Task: estimate the r²SCAN+U result for KFe3(SO4)2(OH)6 (space group R-3m).
Answer: field gradient Vzz (H) 3.82 ×10²¹ V/m², field gradient's asymmetry (H) 0.06, quadrupole coupling size (H) 0.264 MHz, highest NQR line (H) 0.202 MHz, field gradient Vzz (S) -1.72 ×10²¹ V/m² and field gradient's asymmetry (S) 0.01

Q: What does r²SCAN+rVV10 give for C4H14ClErO9 (space group C2/c) (remark: 4f levels left out)?
A: The energy above hull is 39 meV/atom and the density is 2.54 g/cm³.

Q: What does r²SCAN+rVV10 give for HfTiTe3 (space group P2_1/m)?
A: The largest spin moment within a sphere is 0.86 μB.

Task: estimate the r²SCAN shifted to the HSE06 gap result for CuSc2SbO6 (space group R3).
Answer: refractive index at long wavelengths 2.05, electronic permittivity 4.18, refractive index at 589 nm 2.12, birefringence at long wavelengths 0.059, birefringence at 589 nm 0.075 and onset of direct absorption at 1 per μm 2.88 eV

Task: estimate the r²SCAN+rVV10 result for LiAuIn2Te4 (space group I-42m).
Answer: hole mass (in the ab plane) 0.49 m_e and hole mass (along c) 0.58 m_e

Q: What does DFT-r2SCAN give for NiRu2Ir9 (space group P4/mmm)?
A: The site moments (Ni) is 0.45 μB and the site moments (Ru) is -0.06 μB.

Task: estimate the DFT-r2SCAN result for PtZnGa2 (space group Cmcm) (remark: metallic, and in good metals electrons carry most of the heat).
Answer: bulk over shear modulus 3.57, longitudinal sound speed 3.81 km/s, transverse sound speed 1.72 km/s, mean sound speed 1.94 km/s, Debye temperature 229 K and minimum lattice thermal conductivity 0.63 W/(m K)

Q: What does GW (G₀W₀@r²SCAN) give for IrSbS (space group Pca2_1)?
A: The theoretical band gap is 1.64 eV.

Q: What does DFT-r2SCAN give for Y8P3NTe4 (space group R-3m)?
A: The interband ε2 (0.5 eV) is 8.9, the interband ε2 (0.75 eV) is 8.0, the interband ε2 (1 eV) is 7.9, the interband ε2 (1.25 eV) is 4.4, the interband ε2 (1.5 eV) is 3.9 and the interband ε2 (2 eV) is 6.1.

Q: What does DFT-r2SCAN give for ErYCu2O4 (space group P-3m1)?
A: The electrons per atom (filled shells, O 2p) is 5.0 and the band centre from the valence band top (filled shells, O 2p) is -3.72 eV.

Q: What does r²SCAN+rVV10 give for C40H24F4N2O8Ru2 (space group P-1)?
A: The volume is 11.8 Å³ per atom.

Task: estimate the r²SCAN+rVV10 result for RbTcCl6 (space group R-3m).
Answer: net moment 0.25 μB per atom

Task: estimate the r²SCAN+rVV10 result for CaCuBi (space group P6_3/mmc).
Answer: sunlight absorbed by an opaque piece 51 %, daylight through a 10 nm film 15 %, width of hyperbolic range 0.00 eV and mean interband ε2 from 800 to 2500 nm 4.3

Q: What does DFT-r2SCAN give for Sr4Cu3Zn (space group Pmm2)?
A: The electrons per atom (filled shells, Cu 3d) is 9.9, the band centre from the Fermi level (filled shells, Cu 3d) is -2.93 eV, the electrons per atom (filled shells, Zn 3d) is 10 and the band centre from the Fermi level (filled shells, Zn 3d) is -7.41 eV.

Task: estimate the r²SCAN+U result for SrAg2MnV2O8 (space group C2/c).
Answer: other spins edge below the valence band top 0.64 eV and other spins edge above the conduction band bottom 0.05 eV

Q: What does DFT-r2SCAN give for CaMgPuN3 (space group P2_1/m)?
A: The spin polarisation of current is 100 %.